Relaxed structures from a DFT study of an O vacancy holding one H in amorphous In-Ga-Sn oxide (In:Ga:Sn = 4:1:1)

They can include metastable forms and reference structures, such as a clean host or a free molecule. Learned potentials proposed many of the starting structures, and made any amorphous part.

A periodic cell (Ga10HIn40O94Sn10, charge -1), relaxed in r2SCAN:
155
Lattice="12.6577 0 0 0 12.6577 0 0 0 12.6577" pbc="T T T"
In 10.091 1.615 0.017
Ga 3.003 11.888 0.385
O 2.619 1.02 0.461
O 1.505 10.806 0.688
In 7.087 0.774 0.803
Sn 0.951 2.222 0.761
O 0.379 7.763 0.77
O 11.16 10.894 0.777
O 6.485 6.546 0.9
O 3.89 8.59 0.881
O 12.56 4.011 1.008
Sn 3.897 2.68 1.077
O 9.908 8.184 1.062
O 12.296 0.78 1.169
O 9.112 0.114 1.325
O 7.254 9.493 1.341
In 9.141 10.591 1.29
In 6.875 4.437 1.398
O 4.342 11.442 1.521
O 4.744 4.457 1.575
In 4.414 6.56 1.572
In 1.895 8.867 1.683
In 10.492 4.51 1.751
O 10.344 2.51 1.937
O 7.492 2.554 1.883
In 8.014 7.572 1.865
Ga 11.551 7.977 1.941
Sn 12.649 11.615 2.001
O 8.648 5.425 2.166
In 5.283 9.557 2.193
In 1.096 5.115 2.317
O 2.004 2.955 2.38
O 11.72 6.113 2.431
O 6.572 0.097 2.744
O 2.527 6.594 2.672
O 12.653 9.593 2.736
O 4.453 1.691 2.763
Ga 4.79 12.382 3.038
O 1.643 12.374 3.069
In 10.085 0.943 3.171
O 5.379 7.685 3.213
O 9.039 10.434 3.376
O 2.817 9.277 3.602
O 11.427 12.078 3.633
In 6.74 2.066 3.743
O 6.559 4.246 3.841
O 10.784 8.13 3.775
O 5.421 10.734 3.905
In 2.64 1.75 3.989
O 8.157 7.478 3.965
O 0.458 4.764 4.252
In 7.417 11.394 4.285
O 8.415 0.773 4.401
In 8.289 5.382 4.355
In 2.355 11.077 4.525
O 10.226 4.684 4.579
Ga 9.168 8.997 4.579
Ga 12.073 9.327 4.592
O 3.893 0.08 4.677
In 11.669 6.261 4.662
In 2.686 7.484 4.784
O 11.237 1.732 4.94
O 3.325 3.551 5.042
O 0.505 7.837 5.017
In 6.211 7.897 5.184
In 5.099 4.617 5.278
O 0.319 10.776 5.329
H 1.534 1.417 5.422
O 7.531 9.537 5.417
Ga 11.659 12.548 5.467
O 4.477 6.645 5.713
O 6.269 1.966 5.776
Ga 10.661 3.274 5.766
In 1.486 4.195 5.895
O 10.478 9.483 5.851
O 7.167 5.922 6.034
In 5.092 0.315 6.405
O 6.944 12.02 6.373
In 8.335 1.048 6.503
O 8.941 3.089 6.503
O 1.956 6.128 6.461
O 10.125 12.408 6.52
O 2.616 11.449 6.591
O 2.336 8.752 6.675
O 12.075 3.834 6.836
O 11.537 6.71 6.772
O 5.321 8.926 6.985
Sn 0.723 7.527 7.227
Ga 0.86 10.739 7.213
O 0.066 12.486 7.171
O 5.371 4.384 7.332
In 1.921 0.827 7.427
O 1.897 2.951 7.546
In 7.509 4.345 7.543
In 6.821 10.334 7.614
O 12.437 9.299 7.68
O 4.005 1.28 7.825
O 8.4 9.015 7.82
Sn 3.601 9.802 7.847
Sn 10.408 9.421 7.872
In 4.509 6.634 8.005
O 4.859 11.338 8.238
In 3.87 3.36 8.327
O 8.982 5.548 8.431
In 10.712 0.229 8.483
O 8.686 0.834 8.593
Sn 0.152 3.547 8.728
In 11.039 6.091 8.695
O 1.933 10.57 8.823
O 3.213 5.289 8.949
In 8.075 7.336 8.924
O 12.135 1.628 9.015
O 10.588 10.932 9.127
O 6.227 6.489 9.23
O 0.347 6.938 9.15
O 3.854 8.329 9.191
O 10.202 7.952 9.277
O 7.464 3.466 9.457
O 2.181 0.857 9.585
O 7.403 10.95 9.62
O 10.932 4.281 9.749
In 4.135 0.021 9.772
O 6 0.929 9.97
Sn 7.917 0.162 10.321
Ga 0.56 1.016 10.407
O 4.396 3.286 10.352
In 8.915 4.487 10.61
In 1.393 10.476 10.837
Sn 6.227 2.744 10.927
O 9.968 0.24 10.995
In 3.074 4.888 11.015
O 8.452 6.663 11.013
O 0.096 12.028 10.959
O 12.014 9.19 11.101
Sn 0.423 7.446 11.275
In 4.07 8.518 11.307
O 6.146 8.705 11.269
Ga 7.238 10.147 11.342
In 10.93 11.035 11.308
O 3.423 11.311 11.289
In 6.366 6.46 11.408
O 2.035 8.614 11.385
O 1.206 5.625 11.527
O 11.33 6.436 11.5
In 10.03 8.027 11.537
O 0.051 2.313 11.604
In 12.094 4.427 11.579
O 7.969 1.778 11.657
O 9.068 9.891 11.739
O 6.95 4.419 11.884
O 4.276 6.415 11.858
O 7.123 11.847 12.05
O 10.088 3.825 12.29
O 2.521 3.559 12.585
O 5.405 1.918 12.651

A periodic cell (Ga10HIn40O94Sn10, charge -1), relaxed in HSE06:
155
Lattice="12.6577 0 0 0 12.6577 0 0 0 12.6577" pbc="T T T"
In 10.042 1.613 0.016
O 5.418 1.957 0.001
Ga 2.997 11.907 0.394
O 2.641 1.042 0.479
Sn 0.975 2.234 0.747
O 1.505 10.822 0.702
In 7.071 0.781 0.812
O 0.408 7.765 0.788
O 11.147 10.932 0.779
O 6.49 6.547 0.915
O 3.875 8.562 0.9
O 12.584 4.017 0.989
Sn 3.911 2.696 1.086
O 9.926 8.163 1.052
O 12.332 0.793 1.153
O 9.094 0.124 1.334
O 7.271 9.48 1.337
In 9.142 10.607 1.294
In 6.882 4.432 1.389
O 4.33 11.425 1.522
O 4.765 4.463 1.593
In 4.415 6.553 1.612
In 10.502 4.506 1.701
In 1.888 8.905 1.696
In 8.043 7.561 1.842
O 10.334 2.512 1.918
O 7.473 2.555 1.896
Ga 11.562 7.958 1.939
Sn 12.642 11.637 2.002
O 8.657 5.4 2.154
In 5.303 9.542 2.171
O 2.01 2.962 2.376
In 1.094 5.09 2.35
O 11.717 6.09 2.431
O 6.563 0.104 2.747
O 2.542 6.537 2.718
O 12.631 9.61 2.728
O 4.448 1.689 2.758
Ga 4.792 12.363 3.034
O 1.63 12.366 3.072
In 10.072 0.963 3.17
O 5.354 7.695 3.233
O 9.029 10.425 3.372
O 2.776 9.269 3.621
O 11.427 12.121 3.627
In 6.741 2.056 3.751
O 10.791 8.115 3.772
O 6.563 4.228 3.881
O 8.157 7.47 3.927
O 5.444 10.718 3.872
In 2.668 1.769 3.984
O 0.436 4.746 4.269
In 8.276 5.393 4.342
In 7.415 11.376 4.288
O 8.414 0.749 4.4
In 2.323 11.077 4.519
O 10.196 4.719 4.645
Ga 9.163 8.982 4.566
Ga 12.069 9.317 4.588
O 3.897 0.062 4.667
In 11.668 6.254 4.665
In 2.672 7.475 4.794
O 11.204 1.753 4.933
O 3.332 3.576 5.038
O 0.497 7.832 5.017
In 6.205 7.898 5.187
In 5.1 4.644 5.29
O 0.302 10.769 5.322
H 1.55 1.443 5.393
O 7.531 9.506 5.407
Ga 11.65 12.586 5.463
O 4.475 6.653 5.747
O 6.287 1.902 5.769
Ga 10.642 3.283 5.783
In 1.488 4.195 5.897
O 10.461 9.455 5.854
O 7.168 5.941 6.025
In 5.088 0.291 6.394
O 1.929 6.128 6.447
O 6.933 11.984 6.376
In 8.319 1.026 6.501
O 8.934 3.058 6.533
O 10.13 12.432 6.53
O 2.607 11.437 6.575
O 2.339 8.729 6.69
O 12.074 3.807 6.842
O 11.557 6.693 6.771
O 5.314 8.946 6.993
O 0.087 12.514 7.13
Sn 0.717 7.532 7.225
Ga 0.844 10.751 7.197
O 5.413 4.338 7.316
In 1.939 0.829 7.409
O 1.911 2.948 7.535
In 7.529 4.341 7.539
In 6.803 10.332 7.645
O 12.425 9.303 7.655
O 4.013 1.279 7.805
Sn 3.587 9.805 7.843
O 8.393 9.042 7.854
Sn 10.403 9.421 7.867
In 4.523 6.667 8.025
O 4.832 11.343 8.239
In 3.89 3.362 8.308
O 8.985 5.557 8.411
In 10.677 0.226 8.493
O 8.651 0.79 8.6
Sn 0.148 3.522 8.719
In 11.048 6.097 8.681
O 1.919 10.562 8.802
O 3.261 5.29 8.937
In 8.089 7.333 8.91
O 12.095 1.611 9.027
O 0.338 6.967 9.147
O 10.595 10.929 9.118
O 6.235 6.533 9.24
O 3.864 8.351 9.198
O 10.204 7.946 9.255
O 7.479 3.485 9.472
O 2.169 0.836 9.552
O 7.364 10.947 9.652
In 4.131 0.037 9.759
O 10.931 4.319 9.754
O 5.99 0.932 10.003
Sn 7.895 0.15 10.34
O 4.414 3.289 10.328
Ga 0.555 1.006 10.391
In 8.929 4.503 10.605
In 1.422 10.502 10.816
Sn 6.236 2.756 10.927
O 0.094 12.015 10.944
O 9.942 0.223 11.015
In 3.09 4.883 11.001
O 8.464 6.668 11.002
O 11.986 9.172 11.125
Sn 0.427 7.453 11.28
In 4.056 8.468 11.317
O 6.12 8.709 11.318
In 10.932 11.031 11.311
O 3.396 11.371 11.287
In 6.382 6.472 11.419
O 2.027 8.639 11.363
Ga 7.232 10.139 11.372
O 1.222 5.635 11.477
O 11.351 6.438 11.538
In 10.047 8.027 11.529
O 0.129 2.333 11.578
In 12.122 4.43 11.557
O 7.957 1.77 11.663
O 9.067 9.881 11.746
O 4.294 6.397 11.849
O 6.958 4.428 11.885
O 7.125 11.847 12.072
O 10.106 3.809 12.267
O 2.557 3.574 12.587

A periodic cell (Ga10In40O95Sn10), relaxed in r2SCAN:
155
Lattice="12.6577 0 0 0 12.6577 0 0 0 12.6577" pbc="T T T"
O 5.344 1.905 0.003
O 2.611 3.74 0.138
Ga 3.013 11.96 0.426
O 2.668 1.092 0.549
O 1.52 10.863 0.715
In 7.009 0.746 0.797
Sn 0.998 2.259 0.821
O 0.361 7.849 0.785
O 3.862 8.612 0.819
O 11.171 10.949 0.752
O 6.534 6.546 0.851
O 12.289 0.857 1.148
O 12.49 3.979 1.108
O 9.928 8.19 1.059
O 9.043 0.104 1.212
Sn 3.954 2.733 1.209
In 9.176 10.566 1.242
O 7.32 9.487 1.27
In 6.955 4.48 1.393
In 4.438 6.572 1.508
O 4.374 11.489 1.535
O 10.024 2.641 1.618
In 1.907 8.918 1.695
O 4.84 4.484 1.765
O 7.304 2.548 1.93
In 8.037 7.555 1.873
Ga 11.551 8.035 1.983
In 5.347 9.607 1.96
Sn 12.643 11.677 1.98
In 10.576 4.462 2.298
In 1.136 5.155 2.268
O 8.655 5.442 2.262
O 2.001 2.961 2.474
O 11.786 6.186 2.465
O 2.573 6.598 2.666
O 6.561 0.084 2.792
O 12.624 9.679 2.783
In 9.988 1.01 2.905
O 4.465 1.68 2.87
O 5.403 7.767 3.041
Ga 4.803 12.321 3.116
O 1.689 12.372 3.068
O 9.105 10.472 3.332
O 2.816 9.275 3.617
O 11.487 12.325 3.596
In 6.676 2.113 3.816
O 10.786 8.164 3.836
O 5.531 10.566 3.854
In 2.563 1.601 3.977
O 8.046 7.6 3.993
O 6.582 4.331 4.109
O 11.175 2.272 4.216
O 0.441 4.813 4.208
In 7.504 11.467 4.255
O 8.47 0.819 4.366
O 10.174 4.876 4.499
In 8.194 5.592 4.558
Ga 9.191 9.053 4.571
In 2.298 11.037 4.582
In 11.738 6.352 4.733
Ga 12.084 9.429 4.663
O 3.906 12.64 4.736
In 2.676 7.463 4.771
In 5.962 8.469 4.917
Ga 11.97 0.72 5.074
O 0.525 7.903 5.058
O 3.252 3.359 5.161
In 4.876 4.64 5.211
O 7.62 9.681 5.433
O 0.378 10.812 5.425
O 1.048 1.351 5.479
Ga 10.462 3.306 5.534
O 4.597 6.732 5.63
O 6.273 1.94 5.844
In 1.405 4.085 5.819
O 10.476 9.627 5.856
O 8.813 3.185 6.33
O 10.641 0.888 6.41
O 1.978 6.028 6.381
O 7.012 12.059 6.367
In 5.111 0.287 6.495
In 8.34 1.133 6.46
O 11.912 3.773 6.589
O 7.702 6.061 6.55
O 2.468 8.635 6.697
O 2.624 11.404 6.656
O 5.318 9.163 6.832
O 11.653 6.646 6.876
O 5.307 4.466 7.253
Sn 0.843 7.505 7.26
Ga 0.827 10.732 7.318
In 1.926 0.76 7.396
In 7.463 4.251 7.57
In 6.924 10.342 7.588
O 3.924 1.393 7.749
O 1.67 2.995 7.703
O 12.453 9.233 7.659
O 8.429 8.941 7.788
Sn 3.639 9.839 7.835
O 0.151 12.376 7.757
Sn 10.437 9.306 7.851
In 4.603 6.601 7.974
O 4.858 11.441 8.238
In 10.77 0.099 8.346
Sn 12.438 3.082 8.308
In 3.802 3.418 8.315
O 8.717 0.695 8.478
In 8.221 7.033 8.516
O 9.346 5.184 8.712
In 11.276 6.135 8.904
O 1.982 10.419 8.876
O 3.24 5.331 8.984
O 10.51 10.863 9.048
O 4.061 8.339 9.131
O 6.351 6.416 9.172
O 0.551 7.096 9.217
O 10.177 7.866 9.232
O 11.818 1.603 9.369
O 7.352 3.395 9.426
O 2.165 0.857 9.579
O 12.306 4.485 9.566
O 7.392 10.924 9.587
In 4.102 0.059 9.792
O 5.969 0.945 9.907
Sn 7.87 0.141 10.248
O 4.295 3.241 10.351
Ga 0.593 0.992 10.473
In 8.758 4.483 10.633
O 9.868 0.145 10.936
Sn 6.133 2.72 10.932
In 1.434 10.536 10.866
O 8.477 6.612 11.019
O 0.076 12.027 11.032
In 3.075 4.904 11.063
O 11.936 9.147 11.104
O 11.352 6.381 11.306
In 6.42 6.538 11.346
Sn 0.453 7.485 11.305
In 4.06 8.493 11.255
O 6.117 8.725 11.329
Ga 7.245 10.135 11.314
In 10.905 11 11.256
O 3.41 11.402 11.33
O 2.045 8.672 11.404
In 10.002 7.978 11.506
O 7.886 1.755 11.619
O 0.446 2.442 11.562
O 10.274 3.555 11.614
In 12.193 4.423 11.677
O 1.269 5.704 11.719
O 9.068 9.869 11.709
O 4.331 6.414 11.841
O 6.903 4.396 11.87
O 7.039 11.845 11.992
In 9.961 1.636 12.442

A periodic cell (Ga10HIn40O94Sn10, charge +1), relaxed in r2SCAN:
155
Lattice="12.6577 0 0 0 12.6577 0 0 0 12.6577" pbc="T T T"
O 5.278 1.841 0.147
Ga 2.93 12.012 0.445
O 2.504 3.872 0.47
O 2.571 1.169 0.699
O 11.132 10.842 0.715
O 6.674 6.498 0.758
O 0.369 7.708 0.757
O 3.95 8.829 0.838
In 7.002 0.685 0.905
Sn 0.809 2.24 0.929
O 12.442 4.091 0.941
O 1.491 10.907 0.885
O 9.894 8.127 1.107
O 7.278 9.603 1.186
O 9.039 0.062 1.276
O 12.153 0.778 1.286
Sn 3.932 2.749 1.34
In 9.191 10.488 1.303
In 7.007 4.444 1.371
In 4.61 6.682 1.463
In 1.916 8.866 1.532
O 4.889 4.526 1.65
O 10.168 2.589 1.71
O 4.19 11.671 1.748
O 7.379 2.51 1.949
In 7.919 7.653 1.947
In 10.585 4.557 2.045
Ga 11.533 7.939 1.986
In 5.341 9.816 2.05
Sn 12.518 11.548 2.006
In 1.232 5.13 2.175
O 8.704 5.46 2.213
O 2.64 6.689 2.289
O 11.934 6.12 2.573
O 1.53 2.94 2.682
O 12.573 9.52 2.743
O 6.408 0.1 2.927
O 5.711 7.829 2.857
In 10.065 0.968 2.974
O 4.467 2 3.097
Ga 4.577 0.127 3.165
O 1.339 12.472 3.279
O 2.799 9.219 3.449
O 8.945 10.291 3.378
O 11.205 11.98 3.552
In 6.804 2.143 3.9
O 10.817 8.012 3.907
O 5.536 10.377 4.033
O 6.752 4.309 4.053
O 8.092 7.528 4.079
In 1.144 1.644 4.343
O 10.353 4.607 4.289
O 1.24 5.472 4.334
In 7.408 11.386 4.314
O 8.478 0.772 4.356
In 2.594 7.31 4.417
In 2.387 11.019 4.351
H 3.637 3.029 4.467
In 8.433 5.51 4.463
O 11.486 1.716 4.639
Ga 12.047 9.3 4.631
Ga 9.197 8.963 4.691
In 11.886 6.208 4.758
O 3.835 12.591 4.82
In 5.969 8.443 4.906
O 3.519 3.715 5.156
In 5.196 4.905 5.234
O 4.489 6.832 5.218
O 0.712 8.017 5.182
O 0.179 10.837 5.28
Ga 11.657 12.392 5.358
Ga 10.707 3.173 5.525
O 7.645 9.604 5.592
In 1.425 3.999 5.88
O 10.517 9.524 5.926
O 6.391 2.044 6.021
O 9.076 2.931 6.333
O 2.601 10.558 6.309
O 11.912 4.21 6.417
O 7.764 5.819 6.442
O 6.927 12.026 6.373
In 5.043 0.358 6.517
In 8.397 0.927 6.489
O 10.316 12.588 6.582
O 0.58 0.084 6.694
O 11.538 6.972 6.727
O 5.415 8.847 7.024
O 1.443 5.76 7.056
O 2.83 7.991 7.136
Ga 0.96 10.943 7.118
Sn 0.828 7.686 7.24
O 5.336 4.668 7.294
In 7.478 3.934 7.403
In 6.981 10.247 7.617
O 12.634 9.447 7.734
O 3.793 1.381 7.826
Sn 3.678 9.774 7.787
In 1.505 1.415 7.946
Sn 10.54 9.145 7.928
O 2.001 3.433 8.002
O 8.51 8.874 8.009
In 11.055 5.461 8.059
In 4.566 6.915 8.117
O 4.833 11.423 8.087
In 4.12 3.418 8.39
In 8.229 6.883 8.472
O 8.584 0.815 8.604
O 9.142 4.883 8.579
In 10.59 0.169 8.661
O 2.092 10.868 8.761
O 12.242 1.318 9.011
Sn 1.414 5.211 9.002
O 10.367 7.446 9.058
O 10.623 10.785 9.071
O 3.403 5.443 9.24
O 6.306 6.544 9.183
O 0.711 7.125 9.227
O 12.265 4.408 9.338
O 7.049 3.333 9.371
O 4.065 8.643 9.377
O 7.349 10.9 9.627
In 3.962 12.569 9.686
O 2.169 0.941 9.895
O 5.81 0.839 10.035
Sn 7.748 0.103 10.305
O 4.227 3.237 10.495
In 8.594 4.296 10.547
Ga 0.467 0.923 10.572
In 1.413 10.445 10.682
O 8.494 6.45 10.843
O 9.876 0.109 10.913
Sn 6.043 2.606 11.035
O 11.905 9.018 10.99
O 0.077 11.9 11.12
O 1.335 5.459 11.157
In 10.88 10.878 11.243
In 6.45 6.581 11.307
Sn 0.421 7.406 11.34
In 12.035 4.29 11.447
In 3.334 4.875 11.438
In 10.011 7.794 11.374
O 6.178 8.702 11.367
In 4.105 8.768 11.408
Ga 7.307 10.084 11.392
O 3.362 11.306 11.402
O 1.999 8.653 11.485
O 10.123 3.449 11.59
O 11.423 6.29 11.647
O 7.828 1.704 11.66
O 0.205 2.323 11.682
O 9.111 9.706 11.658
O 6.82 4.33 11.85
O 4.357 6.567 11.929
O 7.069 11.805 12.061
In 9.926 1.552 12.52

A periodic cell (Ga10HIn40O94Sn10, charge +1), relaxed in HSE06:
155
Lattice="12.6577 0 0 0 12.6577 0 0 0 12.6577" pbc="T T T"
O 5.303 1.884 0.134
O 2.549 3.887 0.478
Ga 2.941 12.044 0.461
O 2.604 1.197 0.717
O 0.371 7.752 0.73
O 11.103 10.846 0.719
O 6.685 6.497 0.775
O 3.919 8.814 0.841
In 6.993 0.693 0.905
Sn 0.832 2.24 0.909
O 12.452 4.072 0.93
O 1.493 10.94 0.874
O 9.889 8.084 1.11
O 12.194 0.768 1.198
O 9.021 0.071 1.282
Sn 3.965 2.761 1.337
O 7.278 9.596 1.267
In 9.16 10.523 1.311
In 7.028 4.435 1.365
In 4.614 6.657 1.476
In 1.893 8.906 1.528
O 10.184 2.561 1.719
O 4.926 4.523 1.669
O 4.188 11.657 1.752
O 7.365 2.508 1.971
In 7.909 7.651 1.963
Ga 11.547 7.944 1.97
In 5.324 9.798 2.046
Sn 12.504 11.568 1.986
In 10.594 4.523 2.059
In 1.231 5.101 2.173
O 8.713 5.406 2.223
O 2.639 6.651 2.278
O 11.931 6.104 2.528
O 1.501 2.939 2.668
O 12.584 9.55 2.727
O 6.404 0.086 2.913
O 5.686 7.821 2.868
In 10.016 0.966 2.992
O 4.458 1.988 3.084
Ga 4.58 0.117 3.163
O 1.316 12.475 3.287
O 2.78 9.224 3.431
O 8.953 10.309 3.397
O 11.207 12.02 3.521
In 6.783 2.134 3.905
O 10.857 8.024 3.867
O 8.142 7.494 4.047
O 5.525 10.37 4.017
O 6.753 4.3 4.134
In 1.13 1.658 4.329
O 10.375 4.61 4.32
O 1.211 5.467 4.323
In 2.36 11.017 4.344
In 7.388 11.365 4.315
O 8.454 0.754 4.361
In 2.584 7.293 4.36
H 3.622 3.068 4.491
In 8.44 5.49 4.476
O 11.462 1.71 4.646
Ga 12.055 9.299 4.624
In 11.887 6.227 4.694
Ga 9.179 8.95 4.681
O 3.83 12.554 4.807
In 5.905 8.461 4.911
O 3.501 3.765 5.158
O 4.457 6.838 5.204
O 0.758 8.044 5.17
In 5.189 4.922 5.277
O 0.131 10.852 5.277
Ga 11.637 12.415 5.346
Ga 10.695 3.156 5.556
O 7.607 9.546 5.573
In 1.395 4.004 5.89
O 10.497 9.451 5.922
O 6.356 1.939 5.968
O 9.039 2.913 6.331
O 2.559 10.519 6.287
O 6.918 11.978 6.374
In 5.019 0.338 6.499
In 8.359 0.906 6.489
O 11.917 4.094 6.5
O 7.839 5.836 6.468
O 10.295 12.587 6.574
O 0.565 0.078 6.708
O 11.614 6.882 6.651
O 5.373 8.881 7.033
O 1.478 5.756 7.053
Ga 0.927 10.929 7.104
Sn 0.827 7.672 7.217
O 5.426 4.566 7.296
O 2.822 8.004 7.255
In 7.539 3.97 7.449
In 6.965 10.236 7.613
O 12.602 9.419 7.685
O 3.798 1.395 7.822
Sn 3.642 9.81 7.797
In 1.479 1.426 7.939
Sn 10.521 9.157 7.926
O 2.007 3.434 8.022
In 11.078 5.448 8.036
O 8.494 8.913 8.044
O 4.782 11.46 8.08
In 4.556 7.01 8.225
In 4.117 3.423 8.372
In 8.262 6.9 8.456
In 10.578 0.159 8.646
O 8.576 0.777 8.603
O 9.178 4.889 8.608
O 2.054 10.84 8.729
O 10.366 7.407 8.913
O 12.213 1.309 9.014
Sn 1.427 5.23 8.995
O 10.631 10.786 9.065
O 3.418 5.461 9.222
O 6.331 6.58 9.19
O 0.694 7.125 9.207
O 12.291 4.436 9.347
O 7.138 3.336 9.409
O 4.127 8.748 9.418
O 7.307 10.921 9.626
In 3.995 12.645 9.674
O 2.14 0.884 9.854
O 5.836 0.873 10.049
Sn 7.754 0.106 10.319
O 4.281 3.277 10.474
Ga 0.445 0.92 10.564
In 8.654 4.321 10.568
In 1.518 10.554 10.692
O 9.864 0.093 10.925
O 8.524 6.473 10.857
Sn 6.088 2.639 11.031
O 11.753 8.94 11.017
O 1.366 5.495 11.141
O 0.06 11.881 11.088
In 10.868 10.853 11.24
In 6.488 6.596 11.322
Sn 0.394 7.432 11.301
In 12.063 4.289 11.441
In 3.336 4.87 11.427
O 1.962 8.7 11.417
In 4.089 8.703 11.434
O 6.168 8.703 11.435
Ga 7.287 10.095 11.358
O 3.381 11.402 11.404
In 9.991 7.782 11.53
O 0.311 2.355 11.648
O 10.16 3.424 11.593
O 11.439 6.272 11.638
O 7.837 1.695 11.681
O 9.075 9.719 11.697
O 6.873 4.346 11.86
O 4.384 6.544 11.931
O 7.064 11.807 12.066
In 9.916 1.538 12.527

A periodic cell (Ga10HIn40O94Sn10, charge +1), relaxed in r2SCAN:
155
Lattice="12.6577 0 0 0 12.6577 0 0 0 12.6577" pbc="T T T"
O 5.32 1.94 0.107
O 2.576 3.821 0.245
Ga 2.975 11.977 0.371
O 2.616 1.12 0.57
O 10.985 10.822 0.642
O 0.452 7.692 0.708
O 1.468 10.893 0.715
In 7.045 0.789 0.823
Sn 0.911 2.23 0.876
O 6.548 6.58 0.936
O 3.955 8.687 0.871
O 12.546 4.044 1.015
O 9.964 8.082 0.96
O 12.193 0.774 1.062
In 8.976 10.625 1.2
O 9.078 0.144 1.273
Sn 3.897 2.742 1.3
In 6.935 4.474 1.413
In 1.913 8.907 1.519
O 7.203 9.466 1.467
In 4.497 6.633 1.563
O 4.194 11.556 1.653
O 10.25 2.576 1.75
O 4.825 4.513 1.76
In 8.129 7.574 1.838
Sn 12.442 11.528 1.793
O 7.435 2.576 1.942
Ga 11.577 7.962 1.868
In 10.601 4.53 2.068
O 8.704 5.438 2.174
In 1.217 5.131 2.278
In 5.215 9.665 2.276
O 1.968 2.939 2.524
O 11.868 6.164 2.456
O 2.608 6.661 2.586
O 12.594 9.565 2.618
O 6.524 0.123 2.744
In 10.028 0.998 3.046
O 4.473 1.837 3.017
O 1.378 12.473 3.003
Ga 4.744 12.499 3.137
O 9.038 10.455 3.325
O 5.135 7.805 3.394
O 2.823 9.408 3.388
H 0.719 0.308 3.52
O 11.395 12.135 3.502
In 6.744 2.105 3.821
O 10.803 8.112 3.769
O 8.116 7.505 3.962
O 5.369 10.844 4
O 6.674 4.311 4.051
In 2.65 1.99 4.332
O 10.298 4.676 4.342
O 0.719 4.966 4.288
In 7.413 11.412 4.264
O 8.417 0.782 4.372
In 2.298 11.101 4.378
In 8.366 5.464 4.466
In 3.034 7.637 4.543
Ga 12.094 9.341 4.531
In 11.813 6.298 4.636
Ga 9.217 9.042 4.553
O 3.664 0.111 4.718
O 11.281 1.778 4.717
O 0.716 7.933 4.982
In 6.307 7.903 5.225
O 0.287 10.852 5.187
In 5.052 4.569 5.277
O 7.595 9.57 5.436
Ga 11.659 12.602 5.37
O 3.31 3.575 5.548
Ga 10.57 3.221 5.579
O 4.585 6.574 5.71
O 6.155 1.905 5.832
O 10.53 9.563 5.813
In 1.158 3.918 5.995
O 8.837 3.067 6.269
O 6.907 12.011 6.347
O 7.629 6.113 6.382
O 2.717 10.845 6.356
In 4.952 0.232 6.465
In 8.287 0.996 6.481
O 10.213 12.586 6.521
O 11.488 6.981 6.641
O 11.756 4.037 6.667
O 0.376 0.025 6.795
O 2.745 8.161 6.783
O 1.388 5.762 7.003
O 5.453 8.823 7.045
Sn 0.79 7.68 7.079
Ga 0.969 10.937 7.102
O 5.46 4.471 7.333
In 7.513 4.155 7.524
O 12.6 9.437 7.576
In 6.948 10.295 7.561
O 3.72 1.277 7.799
Sn 10.536 9.206 7.818
Sn 3.656 9.741 7.777
In 1.433 1.377 7.935
O 8.504 8.959 7.901
In 4.664 6.815 7.991
O 1.88 3.406 8.108
In 11.056 5.538 8.071
O 4.854 11.36 8.119
In 4.005 3.348 8.234
In 10.605 0.196 8.561
O 8.594 0.857 8.57
O 9.125 5.055 8.606
In 8.238 7.04 8.587
O 2.038 10.727 8.744
O 12.189 1.389 9.028
Sn 1.401 5.272 8.97
O 10.357 7.554 9.032
O 10.629 10.813 9.004
O 3.414 5.431 9.095
O 0.74 7.206 9.125
O 6.343 6.509 9.214
O 3.966 8.457 9.274
O 12.243 4.527 9.387
O 7.249 3.345 9.452
O 7.368 10.976 9.556
In 4.001 12.607 9.672
O 2.113 0.806 9.857
O 5.861 0.849 10.053
Sn 7.816 0.164 10.298
O 4.297 3.229 10.335
Ga 0.424 0.947 10.566
In 8.676 4.371 10.629
In 1.422 10.516 10.715
O 9.896 0.152 10.882
O 8.501 6.521 10.935
Sn 6.09 2.668 10.989
O 11.927 9.055 10.997
O 1.4 5.541 11.099
O 0.017 11.92 11.094
Ga 7.286 10.111 11.213
In 10.831 10.888 11.163
In 3.39 4.851 11.289
Sn 0.471 7.446 11.265
O 6.164 8.724 11.328
O 3.429 11.273 11.332
In 6.447 6.584 11.385
In 10.073 7.838 11.376
In 4.096 8.687 11.356
In 12.117 4.34 11.487
O 2.028 8.697 11.451
O 0.27 2.387 11.638
O 11.482 6.327 11.605
O 9.051 9.704 11.626
O 7.87 1.749 11.665
O 10.186 3.518 11.693
O 6.821 4.41 11.888
O 4.368 6.527 11.934
O 7.231 11.765 12.084
In 10.055 1.558 12.545
